DFT results

| formula | system | method | remark | oxygen K-edge absorption threshold shift ΔE relative to the same atom in the absence of the defect [eV] | change in oxygen K-edge X-ray absorption centroid energy from that of the same atom without the defect [eV] |
|---|---|---|---|---|---|
| a-InGaZnO4 obtained at a quenching rate of 270 K ps⁻¹ | O atom (neighbours Ga at 1.89 Å (which has 4 O), Ga at 1.97 Å (4 O), In at 2.16 Å (4 O); 2.27 Å from the defect) at an O vacancy (charge +2; the missing O was bonded to 2 In and 1 Ga; nearest metals Ga at 2.1 Å, In at 2.4 Å, In at 2.8 Å, Ga at 3.5 Å and In at 3.8 Å) | r2SCAN with a full core hole | such values missed their lab check; a learned potential made the glass; includes a lasting rearrangement of the glass | -0.07 | 0.17 |